Calculations on an In atom (with a share of the trapped electrons; neighbours O at 2.09, 2.23, 2.38 and 2.40 Å; nearest metal Zn at 2.65 Å; 1.89 Å from the defect) at an O vacancy (charge 0; the missing O was bonded to 1 In, 1 Ga and 2 Zn; nearest metals In at 1.9 Å, Zn at 2.0 Å, Zn at 2.2 Å, Ga at 2.3 Å and Zn at 3.6 Å) in low-density a-InGaZnO4 (ρ = 5.53 g/cm³) with LAK on r2SCAN geometries (remark: such values missed their lab check, which had only other elements; a learned potential made the glass) yield a quadrupole coupling C_Q of ¹¹⁵In of -363 MHz and a field-gradient asymmetry η of 0.48.